Calculations on the (11$\bar{2}$0) surface of GaAl$_3$AsSb$_3$ (space group P3m1, #156) (10.7 Å film) with DFT-LDA (remark: doubtful: it includes the strain energy of another functional's geometry) yield a surface energy of 0.6 J/m2.

Calculations on the (1 0 0) surface of CaZn$_2$GaAl intermetallic (space group I$\bar{4}$m2, #119) (10.1 Å film) with DFT-LDA (remark: doubtful: it includes the strain energy of another functional's geometry) yield a surface energy of 1.3 J/m2.

With MACE-MPA-0 (machine-learned potential), we obtain for the (1 0 0) surface of LaSnO (lanthanum tin oxide) (space group P4/nmm, #129) (6.1 Å film) a surface energy of 0.6 J/m2.

With DFT (r2SCAN), we obtain for the (10$\bar{1}$0) surface of LiRhSe$_2$ (lithium rhodium selenide) (space group P$\bar{3}$m1, #164) (9.8 Å film) a surface energy of 0.8 J/m2.

Calculations on the (010) surface of MgLa2ZrO6 (space group P21/c) (11.5 Å film) with MACE-MPA-0 (machine-learned potential) yield a surface energy of 1.0 J/m2.

With PET-MAD-S 1.6 (machine-learned potential), we obtain for the (1 0 0) surface of AgSbS (space group Pnma, #62) (12.3 Å film) a surface energy of 0.2 J/m2.

Calculations on the (1 1 0) surface of K$_3$In$_2$Br$_5$ (potassium indium bromide) (space group I4/mmm, #139) (6.5 Å film) with DFT (r2SCAN) yield a surface energy of 0.1 J/m2.

With rev-vdW-DF2, we obtain for the (1 0 0) surface of BeCd$_2$SeTe$_2$ (space group I$\bar{4}$m2, #119) (4.2 Å film) (remark: doubtful: it includes the strain energy of another functional's geometry) a surface energy of 0.3 J/m2.

Calculations on the (1 0 0) surface of Pt$_4$Pd$_3$ intermetallic (space group Immm, #71) (6.9 Å film) with r²SCAN+SOC (remark: doubtful: it includes the strain energy of another functional's geometry) yield a surface energy of 2.0 J/m2.

Calculations on the (010) surface plane of PbN3Br (space group Pnma, orthorhombic) (4.2 Å film) with PET-MAD-S 1.6 (machine-learned potential) yield a surface energy of 0.1 J/m2.

With r²SCAN+SOC, we obtain for the (10$\bar{1}$0) surface of Sc$_3$Rh$_4$Zn intermetallic (space group R$\bar{3}$m, #166) (6.4 Å film) (remark: doubtful: it includes the strain energy of another functional's geometry) a surface energy of 2.0 J/m2.

With hybrid DFT (HSE06), we obtain for the (0 1 0) surface of RuCo$_5$Al$_6$ intermetallic (space group Cmmm, #65) (18.1 Å film) (remark: doubtful: it includes the strain energy of another functional's geometry) a surface energy of 2.7 J/m2.

Calculations on the (11$\bar{2}$0) surface of VHf$_2$TaC$_4$ (vanadium hafnium tantalum carbide) (space group R$\bar{3}$m, #166) (7.9 Å film) with hybrid DFT (HSE06) (remark: doubtful: it includes the strain energy of another functional's geometry) yield a surface energy of 3.4 J/m2.

With hybrid DFT (HSE06), we obtain for the (1 1 0) surface of KAgC$_2$ (potassium silver carbide) (space group P4/mmm, #123) (6.0 Å film) a surface energy of 0.1 J/m2.

Calculations on the (100) surface of Sn2Ge3C (space group Imm2) (5.8 Å film) with hybrid DFT (HSE06) (remark: doubtful: it includes the strain energy of another functional's geometry) yield a surface energy of 0.7 J/m2.

Calculations on the (100) surface of Au3Ag8 (space group C2/m) (13.1 Å film) with DFT (r2SCAN) yield a surface energy of 1.1 J/m2.

With hybrid DFT (HSE06), we obtain for the (1 1 0) surface of molybdenum phosphide (space group I4$_1$md, #109) (6.8 Å film) (remark: doubtful: it includes the strain energy of another functional's geometry) a surface energy of 2.2 J/m2.

With hybrid DFT (HSE06), we obtain for the (1 0 0) surface of perovskite calcium tin oxide (8.5 Å film) a surface energy of 1.4 J/m2.

Calculations on the (1 0 0) surface of CaNiSi$_3$ (calcium nickel silicide) (space group I4mm, #107) (4.0 Å film) with BEEF-vdW (remark: doubtful: it includes the strain energy of another functional's geometry) yield a surface energy of 1.1 J/m2.

Calculations on the (1 1 0) surface of VRh$_4$Pt$_4$ intermetallic (space group I4/mmm, #139) (11.5 Å film) with DFT (PBEsol) yield a surface energy of 2.3 J/m2.

With r²SCAN+rVV10, we obtain for the (1 1 0) surface of Ta$_2$WC$_3$ (tantalum tungsten carbide) (space group I4/mmm, #139) (8.8 Å film) a surface energy of 1.8 J/m2.

Calculations on the (1 0 0) surface of CaRhNiSi$_2$ (calcium rhodium nickel silicide) (space group I$\bar{4}$m2, #119) (5.9 Å film) with r²SCAN+rVV10 yield a surface energy of 1.8 J/m2.

Calculations on the (11-20) surface of Sr2AsCl (space group R-3m) (11.1 Å film) with hybrid DFT (HSE06) (remark: doubtful: it includes the strain energy of another functional's geometry) yield a surface energy of 0.7 J/m2.

With DFT-LDA, we obtain for the (100) surface of MgIrGe (space group P4/nmm) (12.2 Å film) (remark: doubtful: it includes the strain energy of another functional's geometry) a surface energy of 1.6 J/m2.